DFT results

| crystal | symmetry | system | functional | remark | E_form [eV] | measured |
|---|---|---|---|---|---|---|
| W | Im-3m | V_W⁰ defect | r2SCAN+rVV10 on rescaled r2SCAN geometries | not checked against measurements | 3.71 | W (Im-3m): vacancy formation energy 4 eV (positron annihilation) |